DFT results

MgAsS3 (C2/m)
functional: r²SCAN+rVV10
me* along a: 0.46 mₑ
me*[010]: 0.46 mₑ
electron effective mass perpendicular to the ab plane: 5.7 mₑ

CrSn2V3P6O24 (P1)
functional: r²SCAN+U
electron effective mass at 18° from the b axis: 37 mₑ
electron effective mass at 14° from the normal to the ab plane: 42 mₑ

PaSrCl6 (R-3)
functional: r²SCAN+rVV10
mn* parallel to the (001) plane: 11 mₑ
effective electron mass in the c direction: 10 mₑ

MnFe3Cr2(PO4)6 (P1)
functional: r²SCAN+U
electron effective mass along a direction 7° from [1−11]: 6.8 mₑ
electron effective mass along a direction 10° from [11−1]: 7.2 mₑ

Y7CoCl12 (R-3)
functional: r²SCAN+rVV10
mn* parallel to the (001) plane: 10 mₑ
effective electron mass in the c direction: 3.1 mₑ

NbBaF6 (R-3m)
functional: DFT-r2SCAN
mn* parallel to the (001) plane: 42 mₑ
effective electron mass in the c direction: 19 mₑ

Ca4(CN2)N2 (Pnma)
functional: DFT-r2SCAN
me*[010]: 0.46 mₑ
effective electron mass in the c direction: 0.65 mₑ
me* along a: 0.76 mₑ

Mn2SiO5 (Pnnm)
functional: r²SCAN+U
effective electron mass in the c direction: 7.5 mₑ
me* along a: 11 mₑ
me*[010]: 30 mₑ

calcium ferrite-type Al2MgO4
functional: DFT-r2SCAN
me*[010]: 0.39 mₑ
me* along a: 0.40 mₑ
effective electron mass in the c direction: 0.41 mₑ

RbO2 (Immm)
functional: DFT-r2SCAN
effective electron mass in the c direction: 1.1 mₑ
me* along a: 2.2 mₑ
me*[010]: 4.1 mₑ

InFeCsCl6 (C2)
functional: r²SCAN+U+rVV10
effective electron mass at 2° to the a direction: 5.2 mₑ
me*[010]: 15 mₑ
electron effective mass at 2° from the normal to the ab plane: 39 mₑ

NbCuF6 (R-3)
functional: DFT-r2SCAN
mn* parallel to the (001) plane: 6.5 mₑ
effective electron mass in the c direction: 15 mₑ

NaSbTeSe (R3m)
functional: r²SCAN+rVV10
mn* parallel to the (001) plane: 0.14 mₑ
effective electron mass in the c direction: 1.1 mₑ

SnCu2TlBr8 (P-1)
functional: r²SCAN+rVV10
electron effective mass at 4° from the b axis: 1.7 mₑ
electron effective mass at 10° from the normal to the ab plane: 11 mₑ
electron effective mass m* along a direction tilted 3° from the reciprocal axis a*: 37 mₑ

VAg5S4F2 (Amm2)
functional: DFT-r2SCAN
effective electron mass in the c direction: 0.75 mₑ
me*[010]: 1.1 mₑ
me* along a: 1.1 mₑ

AmRbGeS4 (P21)
functional: r²SCAN+rVV10
electron effective mass along a direction 10° from [101]: 10 mₑ
me*[010]: 12 mₑ
electron effective mass along a direction 7° from [10−1]: 17 mₑ

Pb2SeO4F2 (C2/c)
functional: DFT-r2SCAN
me* (⊥ bc): 0.77 mₑ
effective electron mass in the c direction: 0.88 mₑ
me*[010]: 5.3 mₑ

C14H13NO3S (P-1)
functional: r²SCAN+rVV10
me* along a: 1.9 mₑ
electron effective mass at 2° from the normal to the ac plane: 11 mₑ

CsGeI2Br (Cm)
functional: r²SCAN+rVV10
effective electron mass at 5° to the a direction: 0.12 mₑ
me*[010]: 0.22 mₑ
electron effective mass at 5° from the normal to the ab plane: 0.95 mₑ

V2NbRbO8 (Pnma)
functional: DFT-r2SCAN
me*[010]: 1.3 mₑ
effective electron mass in the c direction: 3.2 mₑ
me* along a: 17 mₑ

CsAgB2F8 (R-3)
functional: DFT-r2SCAN
mn* parallel to the (001) plane: 0.81 mₑ
effective electron mass in the c direction: 1.0 mₑ

C9H12N2O5 (P21)
functional: r²SCAN+rVV10
me*[010]: 1.9 mₑ
me* along a: 4.8 mₑ

CuCaCs2Br5 (Cmc21)
functional: r²SCAN+rVV10
me* along a: 0.29 mₑ
effective electron mass in the c direction: 0.41 mₑ
me*[010]: 0.50 mₑ

C12H8F6O3 (P-1)
functional: r²SCAN+rVV10
me* along a: 1.8 mₑ
electron effective mass at 8° from the normal to the ac plane: 38 mₑ